First-principles data

PBE0@PBE gives ordered Ge$_{2.5}$Si$_{0.5}$N$_{4}$ (R$\bar{3}$m) ((0001) biaxial strain, ε = -2.4%) a calculated minimum direct band gap of 4.147 eV. PET-MAD-S 1.6 (machine-learned potential) gives Hg$_{2}$PbP$_{2}$ (P$\bar{4}$m2) (at a pressure of 6 GPa) a cell volume per atom of 21.9 Å³/atom. rigid-ion Morse (force field) predicts that rutile stannic oxide (biaxially strained by +2% in the (001) plane, cell otherwise fixed) has a lowest optical phonon frequency at Γ (imaginary shown as negative) of 166.2 cm-1. r2SCAN+rVV10 predicts that PbZnSSe (P3m1) (uniaxially strained by +3% along [0001]) has a calculated electronic band gap of 0.79 eV.